Formula & Symmetry & Case & Theory & Remark & Result \\
\hline
B3Ta3N8 & Pm & - & PET-OMat-S+D3(BJ) (machine-learned potential) & - & volume 11 A^3/atom \\
VGe2Sb & R3m & - & DFT (PBEsol) & - & ΔE$_f$ 0.2 eV atom⁻¹ \\
NbMoS2Se2 & P3m1 & -1.2% biaxial strain in the (0001) plane & PBE+D3(BJ) & - & volume 19 A^3/atom \\
WMoSe4 & P-6m2 & - & SCAN & doubtful: it includes the strain energy of another functional's geometry & ΔE$_f$ -0.6 eV atom⁻¹ \\
TiMoS2Te2 & P-6m2 & +0.5% biaxial strain in the (0001) plane & rev-vdW-DF2 & - & perpendicular strain ε$_⊥$ along the (0001) normal -0.350 % \\
trigonal CuNiSe$_2$ (copper nickel selenide) & P3m1, no. 156 & - & DFT-LDA & doubtful: it includes the strain energy of another functional's geometry & ΔE$_f$ -0.1 eV atom⁻¹ \\
tetragonal In3 P2 Sb1 & I$\bar{4}$m2, no. 119 & at 1.5 GPa & DFT (PBEsol) & - & unit cell dimension a 4.276 Å; cell length c 18.09 Å; mass density 5.304 g/cm³; mean nearest-neighbor separation 2.587 Å; d$_{min}$(P–first shell) 2.555 Å; longest P bond length in the first coordination shell 2.556 Å \\
Ru4GeSi3 & R3 & - & MACE-MPA-0 (machine-learned potential) & - & volume 14 A^3/atom \\